Simulation summary

Formula & Symmetry & Method & Computed electronic band gap [eV] \\
\hline
tetragonal Hf7ZrO16 & I-4m2 & QSGW & 7.7 \\
tetragonal LaAuO & P4/nmm & r2SCAN+rVV10 & 0.4 \\